DFT results

At the MS1 level, a P-on-S substitution in In$_6$Se$_5$S [#156] (1 out of 4) (remark: doubtful: it includes the strain energy of another functional's geometry) shows a ΔE$_{sub}$ of 1.78 eV.